First-principles data

With HSE06, we obtain for B on Si's site next to In on Si's site in diamond cubic Si in Fd-3m (charge -1, spin 1/2, about C3v symmetry, nucleus: Si with 3 Si at 2.32 to 2.35 Å and 1 In at 2.56 Å, 4.19 Å from the atom with the most spin, mean of 3 alike) (remark: the isotropic part lacks core polarization) a ²⁹Si a_iso of -2.84 MHz and a silicon-29 dipolar hyperfine coupling constant (A∥ − A_iso)/2 of -3.04 MHz.